DFT results

AgCu4Sn (F-43m)
functional: TM
density of states within about 0.2 eV of the Fermi level: 0.386 states/eV per atom